First-principles data

| crystal | system | method | remark | E_seg at the most stable site vs. the same site type in bulk NiSi (negative if bound) [eV] |
|---|---|---|---|---|
| (111)-twinned MnP-type NiSi with Ni replaced by Si at the twin boundary | 0.88 solute atoms per nm² | PBEsol | not checked against measurements | -1.43 |